Calculations on 1T-HfS2 (+0.8% (0001) biaxial strain) with PBE+D3(BJ) yield a perpendicular strain ε⊥ along the (0001) normal of -0.314 %.